Computed values

With r2SCAN, we obtain for N substituting for O (next to 3 Cd and 1 Zn) in CdZn2O3 (P63mc) (1 in 18) a lattice constant a of 3.326 Å, a lattice constant c of 16.65 Å, a mean distance from the doped site to its 4 nearest neighbours of 2.097 Å and a change in volume per atom of 0.004 %.